DFT results

According to r²SCAN, an O vacancy with added NH near the interface of amorphous Al2O3 on amorphous InGaZn4O7 (0.2 Å into the amorphous Al2O3 from interface 1) (remark: one site in one model; one charge is only metastable; the glass itself may hold the carrier; the passivant doesn't stay bonded at the defect; the same calculation in HSE06 missed its lab check) has a -1/-2 trap level above the valence band edge of amorphous InGaZn4O7 of 1.44 eV. According to HISS, oxygen vacancy (V_O) close to the interface between amorphous HfO2 and amorphous InGaZn4O7 (2.9 Å deep in the a-InGaZn4O7 layer measured from interface 2, bonded to 1 Ga and 3 Zn) (remark: one site in one model; a metastable level in HSE06; the glass itself may hold the carrier; the same calculation in HSE06 missed its lab check) has a +1/0 trap level above the valence band edge of amorphous InGaZn4O7 of 3.39 eV.